* ordered Hf0.75Zr0.25N (Pm-3m, #221): the RPA on the rivals' mixture (on r2SCAN's orbitals) energy relative to the competing phase assemblage in the random-phase approximation 47 meV/atom
* YCo2B2 (I4/mmm), (105) surface, no spin: r2SCAN work function φ 3.30 eV
* Rb2SiS3 (C2/m, #12): AFQMC on cohesion (against r2SCAN) change in cohesive energy on going from DFT to auxiliary-field QMC 0.08 eV/atom
* YMoN3 (R3c, #161): HSE06 computed electronic band gap 2.13 eV